Simulation summary

Task: estimate the PBEsol result for the band of the umbrella of SiH3 bonded to Si (one mode per cell) at the reacting site after the step Si2H6(g) → Si2H5* + H* (at two bonded surface atoms (bare Si and bare Si)) on H/Si(110) (H-capped everywhere but the reacting site) (cell area 1.3 nm²) (remark: the product may have lower forms).
Answer: ω_harm 811 cm^-1